First-principles data

r²SCAN+rVV10 shifted to the HSE06 gap predicts that RbTl₂LaCl₆ (R3, rhombohedral) has a refractive index at 589 nm (across c) of 1.81 and a refractive index at 589 nm (along c) of 1.79.